1. orthorhombic ordered V₅Ge₁.₅Si₁.₅ [Fmm2]: r²SCAN mass density 6.31 g/cc, formation energy ΔEcp relative to the most competing phases 37 meV atom⁻¹, crystal binding energy relative to isolated atoms 5.02 eV atom⁻¹, DOS at the Fermi level 0.39 per eV per atom
2. Magnéli phase V₅O₉: r²SCAN mass density 4.74 g/cc, formation energy ΔEcp relative to the most competing phases -1 meV atom⁻¹, crystal binding energy relative to isolated atoms 6.16 eV atom⁻¹
3. Ti2InN [P63/mmc], (10-11) surface: r²SCAN E_surf 1.69 J m-2
4. B3 aluminum arsenide: diffusion Monte Carlo on cohesion (with LDA's fixed nodes, against r2SCAN) DMC correction to the cohesive energy -0.03 eV atom⁻¹
5. rhombohedral ordered Mg₀.₅Cd₀.₅TiO₃ [R3]: r²SCAN formation energy from the elements -2.88 eV atom⁻¹
6. monoclinic GeI₂Br₂ [C2/c]: r2SCAN+rVV10 relative mass loss Δm/m0 for the first I removal step 26.1 %
7. hexagonal YV₆Sn₆(0001) [P6/mmm]: r2SCAN+rVV10 work function Φ 5.02 eV
8. Ca6N3HBr2 [P-3m1]: r²SCAN net magnetic moment μ 0.00 μB/atom